Relaxed structures from a DFT study of CH3O adsorbed on Rh(211) precovered with 1.7 (Cp) per nm²

They can include metastable forms and reference structures, such as a clean host or a free molecule. Learned potentials proposed many of the starting structures, and made any amorphous part.

A slab (C16H18ORh120), relaxed in rev-vdW-DF2 with the first 60 atoms held:
155
Lattice="13.4753 0 0 -2.6951 13.2031 0 0 0 25" pbc="T T F"
Rh 6.738 0 6
Rh -0.27 1.32 6
Rh 6.199 2.641 6
Rh -0.808 3.961 6
Rh 5.66 5.281 6
Rh -1.347 6.601 6
Rh 5.121 7.922 6
Rh -1.887 9.242 6
Rh 4.582 10.562 6
Rh -2.426 11.883 6
Rh 2.156 0.44 6.778
Rh 8.624 1.76 6.778
Rh 1.617 3.081 6.778
Rh 8.085 4.401 6.778
Rh 1.078 5.721 6.778
Rh 7.546 7.042 6.778
Rh 0.539 8.362 6.778
Rh 7.007 9.682 6.778
Rh 0 11.002 6.778
Rh 6.468 12.323 6.778
Rh 11.05 0.88 7.556
Rh 4.043 2.2 7.556
Rh 10.511 3.521 7.556
Rh 3.504 4.841 7.556
Rh 9.972 6.161 7.556
Rh 2.965 7.482 7.556
Rh 9.433 8.802 7.556
Rh 2.426 10.122 7.556
Rh 8.894 11.443 7.556
Rh 1.887 12.763 7.556
Rh 0 0 8.334
Rh 6.468 1.32 8.334
Rh -0.539 2.641 8.334
Rh 5.929 3.961 8.334
Rh -1.078 5.281 8.334
Rh 5.39 6.601 8.334
Rh -1.617 7.922 8.334
Rh 4.851 9.242 8.334
Rh -2.156 10.562 8.334
Rh 4.312 11.883 8.334
Rh 8.894 0.44 9.112
Rh 1.887 1.76 9.112
Rh 8.355 3.081 9.112
Rh 1.347 4.401 9.112
Rh 7.816 5.721 9.112
Rh 0.808 7.042 9.112
Rh 7.277 8.362 9.112
Rh 0.27 9.682 9.112
Rh 6.738 11.002 9.112
Rh -0.269 12.323 9.112
Rh 4.312 0.88 9.89
Rh 10.78 2.2 9.89
Rh 3.773 3.521 9.89
Rh 10.241 4.841 9.89
Rh 3.234 6.161 9.89
Rh 9.702 7.482 9.89
Rh 2.695 8.802 9.89
Rh 9.163 10.122 9.89
Rh 2.156 11.443 9.89
Rh 8.624 12.763 9.89
Rh 6.195 2.645 10.642
Rh 4.021 13.196 10.645
Rh 13.185 1.321 10.688
Rh 12.647 3.96 10.68
Rh 5.644 5.284 10.655
Rh 12.118 6.597 10.66
Rh 5.107 7.915 10.662
Rh 11.573 9.233 10.661
Rh 4.559 10.556 10.656
Rh 11.028 11.882 10.666
Rh 2.115 0.433 11.397
Rh 8.593 1.767 11.404
Rh 1.577 3.085 11.403
Rh 8.058 4.408 11.423
Rh 1.066 5.723 11.409
Rh 7.536 7.023 11.412
Rh 0.527 8.343 11.409
Rh 6.99 9.669 11.391
Rh -0.028 10.992 11.393
Rh 6.44 12.312 11.395
Rh 11.051 0.887 12.17
Rh 4.025 2.209 12.161
Rh 10.522 3.541 12.206
Rh 3.508 4.839 12.221
Rh 9.977 6.161 12.19
Rh 2.967 7.476 12.191
Rh 9.442 8.784 12.195
Rh 2.424 10.107 12.19
Rh 8.904 11.438 12.179
Rh 1.873 12.781 12.195
Rh 6.449 1.316 13.003
Rh 5.915 3.976 13.009
Rh -1.07 5.301 13.027
Rh 5.401 6.612 13.03
Rh -1.61 7.92 13.04
Rh 4.839 9.233 13.021
Rh 11.314 10.553 13.027
Rh 4.298 11.87 13.027
Rh 12.916 2.67 13.249
Rh 10.773 13.171 13.248
Rh 8.816 0.414 13.689
Rh 1.861 1.748 13.705
Rh 8.3 3.055 13.684
Rh 1.365 4.405 13.674
Rh 7.241 8.388 13.675
Rh 0.246 9.698 13.678
Rh 6.685 10.986 13.695
Rh -0.257 12.303 13.683
Rh 7.756 5.71 13.832
Rh 0.757 7.038 13.837
Rh 10.634 2.125 14.42
Rh 3.778 3.508 14.45
Rh 9.082 10.121 14.405
Rh 2.107 11.455 14.405
Rh 8.475 12.74 14.425
Rh 4.319 0.856 14.452
Rh 10.171 4.82 14.466
Rh 3.197 6.145 14.468
Rh 9.626 7.491 14.469
Rh 2.631 8.816 14.468
C 0.189 0.212 15.479
C 0.833 1.553 15.485
C -0.293 2.524 15.473
H -0.125 3.553 15.814
H -1.937 12.544 15.821
C 12.278 0.371 15.974
C 11.974 1.824 15.973
O 4.305 2.238 16.003
C 7.906 5.738 15.996
C 0.923 7.055 16.001
H 6.367 2.637 16.084
H 1.665 1.724 16.195
C 8.984 4.761 16.276
H 6.869 5.52 16.278
C 2.006 6.082 16.28
H -0.112 6.835 16.288
C 8.497 7.066 16.276
C 1.511 8.385 16.279
H 8.78 3.731 16.573
H 1.813 5.05 16.578
C 10.196 5.474 16.567
C 3.213 6.8 16.574
C 9.893 6.905 16.571
H 7.893 7.927 16.563
C 2.907 8.229 16.573
H 0.904 9.244 16.569
H 11.409 2.259 16.813
C 5.5 2.479 16.751
H 9.235 12.946 16.809
H 4.1 6.379 17.049
H 3.545 8.979 17.041
H 11.079 5.052 17.052
H 10.527 7.651 17.05
H 5.696 1.609 17.398
H 5.354 3.374 17.38

A slab (C16H18ORh120), relaxed in rev-vdW-DF2 with the first 60 atoms held:
155
Lattice="13.4753 0 0 -2.6951 13.2031 0 0 0 25" pbc="T T F"
Rh 6.738 0 6
Rh -0.27 1.32 6
Rh 6.199 2.641 6
Rh -0.808 3.961 6
Rh 5.66 5.281 6
Rh -1.347 6.601 6
Rh 5.121 7.922 6
Rh -1.887 9.242 6
Rh 4.582 10.562 6
Rh -2.426 11.883 6
Rh 2.156 0.44 6.778
Rh 8.624 1.76 6.778
Rh 1.617 3.081 6.778
Rh 8.085 4.401 6.778
Rh 1.078 5.721 6.778
Rh 7.546 7.042 6.778
Rh 0.539 8.362 6.778
Rh 7.007 9.682 6.778
Rh 0 11.002 6.778
Rh 6.468 12.323 6.778
Rh 11.05 0.88 7.556
Rh 4.043 2.2 7.556
Rh 10.511 3.521 7.556
Rh 3.504 4.841 7.556
Rh 9.972 6.161 7.556
Rh 2.965 7.482 7.556
Rh 9.433 8.802 7.556
Rh 2.426 10.122 7.556
Rh 8.894 11.443 7.556
Rh 1.887 12.763 7.556
Rh 0 0 8.334
Rh 6.468 1.32 8.334
Rh -0.539 2.641 8.334
Rh 5.929 3.961 8.334
Rh -1.078 5.281 8.334
Rh 5.39 6.601 8.334
Rh -1.617 7.922 8.334
Rh 4.851 9.242 8.334
Rh -2.156 10.562 8.334
Rh 4.312 11.883 8.334
Rh 8.894 0.44 9.112
Rh 1.887 1.76 9.112
Rh 8.355 3.081 9.112
Rh 1.347 4.401 9.112
Rh 7.816 5.721 9.112
Rh 0.808 7.042 9.112
Rh 7.277 8.362 9.112
Rh 0.27 9.682 9.112
Rh 6.738 11.002 9.112
Rh -0.269 12.323 9.112
Rh 4.312 0.88 9.89
Rh 10.78 2.2 9.89
Rh 3.773 3.521 9.89
Rh 10.241 4.841 9.89
Rh 3.234 6.161 9.89
Rh 9.702 7.482 9.89
Rh 2.695 8.802 9.89
Rh 9.163 10.122 9.89
Rh 2.156 11.443 9.89
Rh 8.624 12.763 9.89
Rh 13.186 1.32 10.66
Rh 6.188 2.64 10.658
Rh 12.648 3.961 10.667
Rh 5.642 5.282 10.659
Rh 12.122 6.601 10.658
Rh 5.105 7.915 10.663
Rh 11.573 9.234 10.662
Rh 4.56 10.56 10.661
Rh 11.029 11.879 10.656
Rh 4.026 13.199 10.653
Rh 2.137 0.436 11.387
Rh 8.6 1.756 11.429
Rh 1.596 3.087 11.393
Rh 8.058 4.407 11.439
Rh 1.061 5.726 11.42
Rh 7.538 7.016 11.421
Rh 0.526 8.346 11.416
Rh 6.986 9.677 11.392
Rh -0.024 10.989 11.397
Rh 6.438 12.331 11.415
Rh 11.044 0.885 12.188
Rh 4.042 2.209 12.171
Rh 10.512 3.519 12.214
Rh 3.508 4.838 12.231
Rh 9.978 6.158 12.185
Rh 2.967 7.471 12.197
Rh 9.439 8.788 12.192
Rh 2.429 10.109 12.199
Rh 8.892 11.456 12.189
Rh 1.881 12.776 12.203
Rh 0 0.005 13.033
Rh 6.459 1.311 13.023
Rh 12.931 2.637 13.04
Rh 5.917 3.974 13.02
Rh -1.075 5.282 13.031
Rh 5.391 6.609 13.022
Rh -1.612 7.916 13.033
Rh 4.84 9.238 13.025
Rh 11.312 10.571 13.032
Rh 4.301 11.879 13.038
Rh 1.841 1.742 13.678
Rh 8.329 3.081 13.672
Rh 1.336 4.359 13.684
Rh 7.243 8.388 13.666
Rh 0.24 9.708 13.679
Rh 6.71 10.973 13.672
Rh -0.296 12.331 13.689
Rh 8.832 0.41 13.824
Rh 0.753 7.03 13.824
Rh 7.763 5.73 13.903
Rh 10.238 4.858 14.446
Rh 9.107 10.118 14.394
Rh 2.085 11.458 14.412
Rh 4.266 0.844 14.456
Rh 10.705 2.174 14.47
Rh 3.744 3.488 14.461
Rh 3.175 6.126 14.474
Rh 9.662 7.523 14.47
Rh 2.622 8.809 14.474
Rh 8.565 12.722 14.46
C 8.98 0.37 15.985
O 4.226 2.2 16.019
C 7.961 5.117 16.042
C 7.461 6.458 15.991
C 0.886 7.046 15.987
H 6.411 6.735 16.099
H 6.31 2.361 16.18
H 7.333 4.243 16.205
H 7.948 0.13 16.266
C 9.546 1.706 16.26
C 1.956 6.065 16.273
H -0.154 6.83 16.257
C 8.576 7.37 16.317
C 1.48 8.372 16.272
C 7.381 12.618 16.269
C 9.403 5.156 16.358
C 9.752 6.57 16.521
C 11.271 0.15 16.569
C 10.943 1.575 16.568
H 8.917 2.545 16.552
H 1.747 5.032 16.557
C 3.166 6.771 16.582
C 2.872 8.203 16.579
H 0.877 9.234 16.56
H 7.194 11.583 16.558
H 8.413 8.359 16.748
C 5.401 2.366 16.808
H 9.874 4.393 16.987
H 10.652 6.906 17.034
H 9.473 12.947 17.036
H 11.564 2.329 17.053
H 4.037 6.339 17.078
H 3.508 8.946 17.061
H 5.339 3.322 17.358
H 5.461 1.538 17.535

A slab (C16H18ORh120), relaxed in rev-vdW-DF2 with the first 60 atoms held:
155
Lattice="13.4753 0 0 -2.6951 13.2031 0 0 0 25" pbc="T T F"
Rh 6.738 0 6
Rh -0.27 1.32 6
Rh 6.199 2.641 6
Rh -0.808 3.961 6
Rh 5.66 5.281 6
Rh -1.347 6.601 6
Rh 5.121 7.922 6
Rh -1.887 9.242 6
Rh 4.582 10.562 6
Rh -2.426 11.883 6
Rh 2.156 0.44 6.778
Rh 8.624 1.76 6.778
Rh 1.617 3.081 6.778
Rh 8.085 4.401 6.778
Rh 1.078 5.721 6.778
Rh 7.546 7.042 6.778
Rh 0.539 8.362 6.778
Rh 7.007 9.682 6.778
Rh 0 11.002 6.778
Rh 6.468 12.323 6.778
Rh 11.05 0.88 7.556
Rh 4.043 2.2 7.556
Rh 10.511 3.521 7.556
Rh 3.504 4.841 7.556
Rh 9.972 6.161 7.556
Rh 2.965 7.482 7.556
Rh 9.433 8.802 7.556
Rh 2.426 10.122 7.556
Rh 8.894 11.443 7.556
Rh 1.887 12.763 7.556
Rh 0 0 8.334
Rh 6.468 1.32 8.334
Rh -0.539 2.641 8.334
Rh 5.929 3.961 8.334
Rh -1.078 5.281 8.334
Rh 5.39 6.601 8.334
Rh -1.617 7.922 8.334
Rh 4.851 9.242 8.334
Rh -2.156 10.562 8.334
Rh 4.312 11.883 8.334
Rh 8.894 0.44 9.112
Rh 1.887 1.76 9.112
Rh 8.355 3.081 9.112
Rh 1.347 4.401 9.112
Rh 7.816 5.721 9.112
Rh 0.808 7.042 9.112
Rh 7.277 8.362 9.112
Rh 0.27 9.682 9.112
Rh 6.738 11.002 9.112
Rh -0.269 12.323 9.112
Rh 4.312 0.88 9.89
Rh 10.78 2.2 9.89
Rh 3.773 3.521 9.89
Rh 10.241 4.841 9.89
Rh 3.234 6.161 9.89
Rh 9.702 7.482 9.89
Rh 2.695 8.802 9.89
Rh 9.163 10.122 9.89
Rh 2.156 11.443 9.89
Rh 8.624 12.763 9.89
Rh 6.192 2.641 10.636
Rh 4.022 13.194 10.645
Rh 13.185 1.318 10.688
Rh 12.646 3.96 10.674
Rh 5.639 5.287 10.656
Rh 12.114 6.599 10.66
Rh 5.108 7.919 10.661
Rh 11.577 9.237 10.661
Rh 4.563 10.554 10.662
Rh 11.027 11.88 10.673
Rh 2.115 0.431 11.397
Rh 8.594 1.756 11.398
Rh 1.575 3.083 11.403
Rh 8.052 4.404 11.399
Rh 1.054 5.722 11.414
Rh 7.53 7.052 11.412
Rh 0.528 8.343 11.41
Rh 6.996 9.668 11.414
Rh -0.017 10.994 11.387
Rh 6.444 12.302 11.401
Rh 11.054 0.874 12.17
Rh 4.022 2.208 12.159
Rh 10.52 3.528 12.18
Rh 3.505 4.838 12.22
Rh 9.973 6.181 12.195
Rh 2.966 7.474 12.19
Rh 9.439 8.803 12.191
Rh 2.429 10.106 12.194
Rh 8.91 11.427 12.205
Rh 1.875 12.781 12.196
Rh 6.45 1.323 13.005
Rh 5.911 3.967 13.002
Rh 12.39 5.3 13.038
Rh 5.399 6.607 13.03
Rh -1.612 7.929 13.041
Rh 4.846 9.227 13.024
Rh -2.147 10.555 13.024
Rh 4.296 11.877 13.024
Rh 12.914 2.662 13.243
Rh 10.775 13.163 13.253
Rh 8.812 0.436 13.688
Rh 1.86 1.746 13.705
Rh 8.299 3.076 13.696
Rh 1.359 4.402 13.673
Rh 7.793 5.685 13.677
Rh 0.25 9.698 13.677
Rh 6.677 11.005 13.684
Rh -0.251 12.302 13.686
Rh 0.757 7.039 13.834
Rh 7.213 8.348 13.828
Rh 10.632 2.161 14.425
Rh 3.775 3.506 14.447
Rh 10.164 4.809 14.406
Rh 2.112 11.455 14.407
Rh 8.462 12.773 14.419
Rh 4.319 0.856 14.453
Rh 3.194 6.144 14.466
Rh 9.634 7.441 14.471
Rh 2.632 8.815 14.472
Rh 9.087 10.111 14.464
C 0.183 0.205 15.477
C 0.834 1.542 15.484
C -0.287 2.52 15.474
H -0.114 3.547 15.813
H -1.947 12.535 15.821
C 12.271 0.373 15.974
C 11.977 1.828 15.974
O 4.293 2.239 16.001
C 0.922 7.051 15.999
C 7.354 8.372 15.99
H 6.349 2.674 16.116
H 1.666 1.709 16.194
C 2.003 6.077 16.277
H -0.114 6.83 16.282
C 8.425 7.389 16.274
H 6.316 8.16 16.269
C 1.511 8.38 16.281
C 7.953 9.697 16.267
H 1.809 5.045 16.573
H 8.212 6.359 16.565
C 3.212 6.792 16.574
C 9.639 8.093 16.573
C 2.906 8.222 16.576
H 0.905 9.24 16.571
C 9.347 9.527 16.566
H 7.351 10.561 16.555
H 11.413 2.269 16.81
C 5.477 2.485 16.766
H 9.226 12.954 16.813
H 4.097 6.367 17.048
H 9.989 10.265 17.048
H 10.517 7.665 17.057
H 3.54 8.97 17.052
H 5.68 1.604 17.398
H 5.307 3.364 17.41

A slab (C16H18ORh120), relaxed in rev-vdW-DF2 with the first 60 atoms held:
155
Lattice="13.4753 0 0 -2.6951 13.2031 0 0 0 25" pbc="T T F"
Rh 6.738 0 6
Rh -0.27 1.32 6
Rh 6.199 2.641 6
Rh -0.808 3.961 6
Rh 5.66 5.281 6
Rh -1.347 6.601 6
Rh 5.121 7.922 6
Rh -1.887 9.242 6
Rh 4.582 10.562 6
Rh -2.426 11.883 6
Rh 2.156 0.44 6.778
Rh 8.624 1.76 6.778
Rh 1.617 3.081 6.778
Rh 8.085 4.401 6.778
Rh 1.078 5.721 6.778
Rh 7.546 7.042 6.778
Rh 0.539 8.362 6.778
Rh 7.007 9.682 6.778
Rh 0 11.002 6.778
Rh 6.468 12.323 6.778
Rh 11.05 0.88 7.556
Rh 4.043 2.2 7.556
Rh 10.511 3.521 7.556
Rh 3.504 4.841 7.556
Rh 9.972 6.161 7.556
Rh 2.965 7.482 7.556
Rh 9.433 8.802 7.556
Rh 2.426 10.122 7.556
Rh 8.894 11.443 7.556
Rh 1.887 12.763 7.556
Rh 0 0 8.334
Rh 6.468 1.32 8.334
Rh -0.539 2.641 8.334
Rh 5.929 3.961 8.334
Rh -1.078 5.281 8.334
Rh 5.39 6.601 8.334
Rh -1.617 7.922 8.334
Rh 4.851 9.242 8.334
Rh -2.156 10.562 8.334
Rh 4.312 11.883 8.334
Rh 8.894 0.44 9.112
Rh 1.887 1.76 9.112
Rh 8.355 3.081 9.112
Rh 1.347 4.401 9.112
Rh 7.816 5.721 9.112
Rh 0.808 7.042 9.112
Rh 7.277 8.362 9.112
Rh 0.27 9.682 9.112
Rh 6.738 11.002 9.112
Rh -0.269 12.323 9.112
Rh 4.312 0.88 9.89
Rh 10.78 2.2 9.89
Rh 3.773 3.521 9.89
Rh 10.241 4.841 9.89
Rh 3.234 6.161 9.89
Rh 9.702 7.482 9.89
Rh 2.695 8.802 9.89
Rh 9.163 10.122 9.89
Rh 2.156 11.443 9.89
Rh 8.624 12.763 9.89
Rh 5.105 7.923 10.649
Rh 13.191 1.313 10.668
Rh 6.182 2.635 10.659
Rh 12.653 3.958 10.653
Rh 5.641 5.27 10.655
Rh 12.105 6.597 10.657
Rh 11.569 9.244 10.663
Rh 4.563 10.566 10.661
Rh 11.04 11.881 10.665
Rh 4.03 13.199 10.67
Rh 2.147 0.425 11.413
Rh 8.607 1.763 11.426
Rh 1.599 3.067 11.398
Rh 8.065 4.37 11.428
Rh 1.054 5.717 11.388
Rh 7.515 7.035 11.4
Rh 0.508 8.367 11.397
Rh 6.98 9.693 11.414
Rh -0.01 11.011 11.416
Rh 6.459 12.319 11.419
Rh 11.057 0.879 12.22
Rh 4.049 2.189 12.201
Rh 10.511 3.516 12.182
Rh 3.494 4.857 12.208
Rh 9.969 6.144 12.19
Rh 2.959 7.489 12.17
Rh 9.435 8.815 12.191
Rh 2.43 10.118 12.234
Rh 8.899 11.447 12.192
Rh 1.894 12.756 12.201
Rh 0.002 0.002 13.039
Rh 6.463 1.321 13.025
Rh -0.539 2.652 13.028
Rh 5.916 3.956 13.023
Rh 12.396 5.271 13.037
Rh 5.372 6.6 13.009
Rh 11.851 7.919 13.038
Rh 4.843 9.247 13.018
Rh -2.147 10.57 13.034
Rh 4.316 11.884 13.033
Rh 8.871 0.438 13.667
Rh 1.861 1.786 13.681
Rh 1.325 4.41 13.693
Rh 7.776 5.744 13.668
Rh 0.762 7.021 13.678
Rh 7.255 8.332 13.672
Rh 0.255 9.644 13.68
Rh 6.683 10.968 13.819
Rh -0.324 12.317 13.825
Rh 8.291 3.082 13.897
Rh 10.77 2.213 14.444
Rh 3.706 3.539 14.415
Rh 9.646 7.472 14.394
Rh 4.242 0.893 14.479
Rh 10.187 4.874 14.468
Rh 3.195 6.135 14.465
Rh 2.653 8.769 14.459
Rh 9.111 10.079 14.467
Rh 2.098 11.409 14.474
Rh 8.55 12.733 14.477
C 8.461 2.438 16.031
C 7.975 3.784 15.986
O 3.086 7.492 16.035
C 6.816 10.907 15.977
C -0.189 12.339 15.989
H 6.929 4.071 16.099
H 7.823 1.565 16.179
H 5.784 10.656 16.249
C 3.103 0.46 16.277
C 9.905 2.464 16.347
C 9.1 4.685 16.312
C 7.919 9.963 16.269
C 0.88 11.355 16.273
H -1.229 12.126 16.262
C 7.365 12.249 16.252
C 10.269 3.872 16.511
H 6.722 13.08 16.533
C 4.495 0.288 16.583
H 2.502 1.323 16.568
H 7.74 8.928 16.561
H 0.666 10.324 16.556
C 9.104 10.712 16.577
C 2.093 12.058 16.582
C 8.761 12.135 16.574
H 1.119 7.106 16.677
H 8.946 5.671 16.754
H 10.37 1.695 16.971
H 11.178 4.197 17.016
H 5.129 1.028 17.073
C 2.13 7.305 17.077
H 9.997 10.313 17.059
H 2.968 11.625 17.067
H 9.363 12.895 17.073
H 2.442 6.452 17.702
H 2.1 8.215 17.702

A slab (C15H15Rh120), relaxed in rev-vdW-DF2 with the first 60 atoms held:
150
Lattice="13.4753 0 0 -2.6951 13.2031 0 0 0 25" pbc="T T F"
Rh 6.738 0 6
Rh -0.27 1.32 6
Rh 6.199 2.641 6
Rh -0.808 3.961 6
Rh 5.66 5.281 6
Rh -1.347 6.601 6
Rh 5.121 7.922 6
Rh -1.887 9.242 6
Rh 4.582 10.562 6
Rh -2.426 11.883 6
Rh 2.156 0.44 6.778
Rh 8.624 1.76 6.778
Rh 1.617 3.081 6.778
Rh 8.085 4.401 6.778
Rh 1.078 5.721 6.778
Rh 7.546 7.042 6.778
Rh 0.539 8.362 6.778
Rh 7.007 9.682 6.778
Rh 0 11.002 6.778
Rh 6.468 12.323 6.778
Rh 11.05 0.88 7.556
Rh 4.043 2.2 7.556
Rh 10.511 3.521 7.556
Rh 3.504 4.841 7.556
Rh 9.972 6.161 7.556
Rh 2.965 7.482 7.556
Rh 9.433 8.802 7.556
Rh 2.426 10.122 7.556
Rh 8.894 11.443 7.556
Rh 1.887 12.763 7.556
Rh 0 0 8.334
Rh 6.468 1.32 8.334
Rh -0.539 2.641 8.334
Rh 5.929 3.961 8.334
Rh -1.078 5.281 8.334
Rh 5.39 6.601 8.334
Rh -1.617 7.922 8.334
Rh 4.851 9.242 8.334
Rh -2.156 10.562 8.334
Rh 4.312 11.883 8.334
Rh 8.894 0.44 9.112
Rh 1.887 1.76 9.112
Rh 8.355 3.081 9.112
Rh 1.347 4.401 9.112
Rh 7.816 5.721 9.112
Rh 0.808 7.042 9.112
Rh 7.277 8.362 9.112
Rh 0.27 9.682 9.112
Rh 6.738 11.002 9.112
Rh -0.269 12.323 9.112
Rh 4.312 0.88 9.89
Rh 10.78 2.2 9.89
Rh 3.773 3.521 9.89
Rh 10.241 4.841 9.89
Rh 3.234 6.161 9.89
Rh 9.702 7.482 9.89
Rh 2.695 8.802 9.89
Rh 9.163 10.122 9.89
Rh 2.156 11.443 9.89
Rh 8.624 12.763 9.89
Rh 6.723 0 10.654
Rh 13.187 1.319 10.66
Rh 6.186 2.639 10.662
Rh 12.647 3.961 10.669
Rh 5.646 5.279 10.66
Rh 12.119 6.601 10.659
Rh 5.108 7.916 10.662
Rh 11.57 9.233 10.663
Rh 4.562 10.56 10.661
Rh 11.028 11.879 10.657
Rh 2.136 0.435 11.385
Rh 8.601 1.755 11.424
Rh 1.593 3.087 11.391
Rh 8.06 4.405 11.434
Rh 1.054 5.728 11.418
Rh 7.538 7.016 11.42
Rh 0.522 8.346 11.416
Rh 6.988 9.677 11.392
Rh -0.029 10.985 11.397
Rh 6.438 12.33 11.413
Rh 11.046 0.884 12.189
Rh 4.039 2.21 12.177
Rh 10.51 3.518 12.218
Rh 3.499 4.861 12.198
Rh 9.976 6.157 12.186
Rh 2.964 7.479 12.192
Rh 9.437 8.786 12.195
Rh 2.428 10.1 12.196
Rh 8.892 11.455 12.191
Rh 1.885 12.753 12.175
Rh 0.003 0.008 13.033
Rh 6.456 1.313 13.035
Rh 12.932 2.633 13.038
Rh 5.91 3.969 13.03
Rh -1.077 5.282 13.033
Rh 5.385 6.608 13.02
Rh -1.614 7.916 13.035
Rh 4.84 9.238 13.025
Rh 11.31 10.571 13.033
Rh 4.298 11.877 13.036
Rh 1.87 1.747 13.689
Rh 8.322 3.078 13.668
Rh 1.333 4.362 13.681
Rh 7.241 8.386 13.666
Rh 0.241 9.711 13.681
Rh 6.71 10.971 13.671
Rh -0.292 12.331 13.69
Rh 8.83 0.406 13.813
Rh 0.754 7.031 13.824
Rh 7.753 5.726 13.895
Rh 4.252 0.868 14.411
Rh 3.721 3.473 14.413
Rh 10.228 4.852 14.446
Rh 9.107 10.114 14.396
Rh 2.087 11.465 14.41
Rh 10.699 2.169 14.471
Rh 3.172 6.12 14.476
Rh 9.652 7.515 14.473
Rh 2.624 8.81 14.473
Rh 8.562 12.72 14.461
C 8.961 0.351 15.973
C 7.912 5.086 16.027
C 7.436 6.436 15.982
C 0.878 7.055 15.985
H 6.391 6.73 16.088
H 7.927 0.11 16.245
C 9.517 1.69 16.249
H 7.267 4.218 16.177
C 9.355 5.103 16.348
C 1.944 6.069 16.271
H -0.163 6.843 16.255
C 8.565 7.329 16.314
C 1.477 8.378 16.27
C 7.365 12.605 16.263
H 8.877 2.523 16.533
C 9.727 6.508 16.516
C 11.249 0.144 16.572
C 10.912 1.568 16.569
H 1.727 5.039 16.558
C 3.157 6.77 16.579
C 2.868 8.204 16.576
H 0.878 9.243 16.558
H 7.182 11.569 16.55
H 8.415 8.315 16.759
H 9.812 4.33 16.973
H 10.63 6.827 17.035
H 9.45 12.946 17.045
H 11.525 2.324 17.061
H 4.025 6.336 17.078
H 3.507 8.943 17.059
